Within HLE16, rhombohedral Cd$_{2}$S$_{3}$TeZn$_{2}$ (#160) is found to have an electron effective mass m* of 0.23 m₀.
As measured, CuS (P63/mmc) has a formation enthalpy of -53 kJ/mol (hexagonal). covellite copper(II) sulfide (#194) was studied in MACE-MPA-0 (machine-learned potential), where its formation energy from the elements equals -0.20 eV per atom.
PdS6Br2 (P-1) was studied in B3LYP, where its calculated band-gap energy equals 2.40 eV.
Hf3Fe4Ga (R-3m) was studied in PBEsol, where its formation energy from the elements equals -0.36 eV per atom.
Within PBEsol, orthorhombic Ag$_{3}$Pt$_{5}$ (#38) (+1% biaxial strain in the (001) plane) is found to have a DOS within ~0.2 eV of E$_{F}$ of 0.815 states/eV per atom, an energy relative to the unstrained structure of 3.244 meV/atom and an average in-plane stress (tensile positive) of 3.277 GPa.
monoclinic AuCuK$_{2}$Se$_{2}$ (#12) (+0.75% biaxial strain in the (010) plane) was studied in PBEsol, where its electron effective mass m* equals 0.33 m₀.
Within HSE12, tetragonal Sc$_{8}$Si (#139) (on the lattice of Hf8Si) is found to have a calculated band-gap energy of 0.00 eV.
monoclinic CuGaY (#12) (on the lattice of YAgGa) was studied in r2SCAN+rVV10, where its calculated band-gap energy equals 0.00 eV.